formula  case  method  remark  quadrupole coupling C_Q of ⁶⁷Zn [MHz]
amorphous InGaZnO4 of low density (5.24 g/cm³)  Zn atom (bonded to 3 O; 3.51 Å from the defect) at an O vacancy (charge 0; the missing O was bonded to 2 Ga and 1 Zn; nearest metals Ga at 1.6 Å, Ga at 1.7 Å, Zn at 2.6 Å, Ga at 3.3 Å and Zn at 3.5 Å)  HSE06 on r2SCAN geometries  such values missed their lab check; a learned potential made the glass  54.2